crystal	symmetry	system	method	result
monoclinic RbCaBrI2	P2_1/m	-	HISS	computed electronic band gap 5.38 eV
tetragonal Sr2Zn5Sn3	P4mm	neutral Sn-site vacancy (site 2 of 3), 30-atom supercell	r²SCAN	mean radial shift ⟨Δr⟩ of the defect's first neighbours (negative if inward) -0.299 angstrom; largest host-atom relaxation distance 0.327 angstrom
trigonal ordered Mg0.25Cd0.75Se0.25Te0.75	P3m1	(11-20)-oriented surface, 6.8 Å thick film	SevenNet-0 (machine-learned potential)	surface energy per unit area 0.19 J/m²
cubic TiAl12	Im-3	(0 0 1)-oriented surface, 11.4 Å thick film	PET-OMat-S (machine-learned potential)	surface energy per unit area 1.05 J/m²
orthorhombic Pt6Ni5P	Immm	(0 1 0)-oriented surface, 10.4 Å thick film	SevenNet-l3i5 (machine-learned potential)	surface energy per unit area 2.08 J/m²
cubic AgTeF6	Fm-3m	neutral F self-interstitial, 32-atom supercell	HISS	average DOS within approximately ±0.4 eV of the Fermi level 0.299 states/eV per atom
trigonal PdPtSb2	P-3m1	-	r²SCAN	cell length a 4.131 angstrom; lattice parameter c 5.631 angstrom
orthorhombic PdPt3Ge2	Pmc2_1	neutral Pt-site vacancy (site 3 of 3), 24-atom supercell	HSE	average DOS within approximately ±0.4 eV of the Fermi level 0.160 states/eV per atom
RhAg7	Fm-3m	Zn substituting for Ag (next to 12 Ag), 3.57% Zn	rev-vdW-DF2	average DOS within approximately ±0.4 eV of the Fermi level 0.439 states/eV per atom
monoclinic HfZrN	P2/m	-	OFR2	average volume per atom 15.7 Å³ per atom
monoclinic Ca3HfZr2N6	C2/m	(1 0 0)-oriented surface, 7.0 Å thick film	HSE	computed lowest direct bandgap 1.769 eV
tetragonal AuCuIn4	P4/mmm	-	GGA-PBEsol	lowest Γ-point phonon frequency excluding acoustic modes (imaginary reported as negative) 67.26 1/cm